Simulation summary

crystal; symmetry; system; functional; remark; result
monoclinic ZrO2; -; complex of a niobium-on-zirconium substitution and a lanthanum-on-zirconium substitution, charge -1, spin 1/2, about C1 symmetry, nucleus: O with 1 Nb at 2.04 Å and 2 Zr at 2.10 to 2.14 Å, 2.04 Å from the atom with the most spin; hybrid DFT (HSE06); -; "isotropic ¹⁷O hyperfine constant A_iso 3.26 MHz; ¹⁷O anisotropic hfi parameter (A∥ − a)/2 -3.69 MHz; ¹⁷O C_Q -1.70 MHz; asymmetry parameter of the electric-field-gradient (EFG) tensor 0.84; spin density integrated over the atom's Voronoi cell 0.031 electrons; atomic p spin population ρ_p (PAW sphere) 0.004 electrons"
m-HfO2; -; complex of a tungsten-on-hafnium substitution and a magnesium-on-hafnium substitution, charge +1, spin 1/2, about C1 symmetry, nucleus: O with 1 Mg at 2.01 Å and 2 Hf at 2.01 to 2.05 Å, 2.75 Å from the atom with the most spin; PBEsol on HSE06 geometries; this charge is never the stable one; "isotropic ¹⁷O hyperfine constant A_iso -6.17 MHz; ¹⁷O anisotropic hfi parameter (A∥ − a)/2 -11.6 MHz; ¹⁷O C_Q 1.14 MHz; spin density integrated over the atom's Voronoi cell 0.075 electrons"
α-Al2O3; R-3c; gold-on-aluminum substitution, charge 0, spin 1, about C3 symmetry, nucleus: O with 4 Al at 1.85 to 1.97 Å, 4.75 Å from the atom with the most spin, mean of 3 alike; r2SCAN on HSE06 geometries; in a test radical the isotropic part was over 25% off the all-electron value; "isotropic ¹⁷O hyperfine constant A_iso -2.18 MHz; ¹⁷O anisotropic hfi parameter (A∥ − a)/2 -0.99 MHz"
HfZrO4; Pc; Ta on Hf's site next to Y on Hf's site, polar orthorhombic phase, Hf and Zr in alternate (001) planes, charge +1, spin 1/2, about C1 symmetry, nucleus: O with 1 Hf at 2.03 Å, 1 Zr at 2.14 Å, 1 O at 2.33 Å and 1 Y at 2.42 Å, 2.33 Å from the atom with the most spin; hybrid DFT (HSE06); a lower, rearranged state exists; "isotropic ¹⁷O hyperfine constant A_iso -43.3 MHz; ¹⁷O anisotropic hfi parameter (A∥ − a)/2 -61.0 MHz; ¹⁷O C_Q -6.26 MHz; asymmetry parameter of the electric-field-gradient (EFG) tensor 0.45; spin density integrated over the atom's Voronoi cell 0.380 electrons; spin-up minus spin-down s occupation in the atom's PAW sphere 0.008 electrons"
low quartz (SiO2); -; complex of a zirconium-on-silicon substitution and a hafnium-on-silicon substitution, charge -1, spin 1/2, about C1 symmetry, nucleus: O with 1 Si at 1.59 Å and 1 Hf at 1.95 Å, 4.65 Å from the atom with the most spin; DD-PBE0 on HSE06 geometries; a lower, rearranged state exists; "isotropic ¹⁷O hyperfine constant A_iso -19.3 MHz; ¹⁷O anisotropic hfi parameter (A∥ − a)/2 -2.66 MHz; ¹⁷O C_Q -2.88 MHz; spin density integrated over the atom's Voronoi cell 0.016 electrons"